## AlN (aluminium nitride), Zr_Al-H_i complex, charge +1, spin 1/2, about Cs symmetry, nucleus: N with 4 Al at 1.89 to 1.90 Å, 2.29 Å from the atom with the most spin
hybrid DFT (HSE06) results
remark: this charge is never the stable one
isotropic ¹⁴N hyperfine coupling a: 8.59 MHz
axial ¹⁴N hyperfine coupling b (A∥ = a + 2b): 3.66 MHz
quadrupole coupling eQVzz/h of ¹⁴N: -0.10 MHz
field-gradient asymmetry η: 0.14
net spin on the atom (in its Voronoi cell): 0.066 electrons
net s spin on the atom (in its PAW sphere): 0.004 electrons